DFT results

c-elemental silicon, substitutional Cl (Cl_Si), charge 0, spin 1/2, about C1 symmetry, nucleus: Cl with 1 Si at 2.15 Å, part of the defect, 3.02 Å from the atom with the most spin by DD-PBE0 on HSE06 geometries (remark: may be spin-contaminated; the isotropic part lacks core polarization) => isotropic ³⁵Cl hyperfine coupling a 10.5 MHz, axial ³⁵Cl hyperfine coupling b (A∥ = a + 2b) 5.03 MHz
4H-carborundum (P6₃mc, No. 186), Ga–Cl defect pair (Ga_Si–Cl_C), 4H polytype, charge +1, spin 1/2, on the hexagonal site of C and the hexagonal site of Si, about Cs symmetry, nucleus: Cl with 3 Si at 2.22 to 2.47 Å and 1 Ga at 2.36 Å, part of the defect, 2.47 Å from the atom with the most spin by r2SCAN on HSE06 geometries (remark: the isotropic part lacks core polarization; in a test radical the isotropic part was over 25% off the all-electron value) => isotropic ³⁵Cl hyperfine coupling a 62.3 MHz, axial ³⁵Cl hyperfine coupling b (A∥ = a + 2b) 1.78 MHz
monoclinic ZrO2 (P21/c), Cl on O's site next to Sc on Zr's site, charge +1, spin 1/2, on the O site with 3 Zr at a mean 2.09 Å, about C1 symmetry, nucleus: Cl with 3 O at 2.40 to 2.73 Å, 1 Sc at 2.41 Å and 3 Zr at 2.54 to 3.09 Å, part of the defect, 2.4 Å from the atom with the most spin by PBEsol on HSE06 geometries (remark: this charge is never the stable one; the isotropic part lacks core polarization; in a test radical the isotropic part was over 25% off the all-electron value) => isotropic ³⁵Cl hyperfine coupling a 53.5 MHz, axial ³⁵Cl hyperfine coupling b (A∥ = a + 2b) 28.8 MHz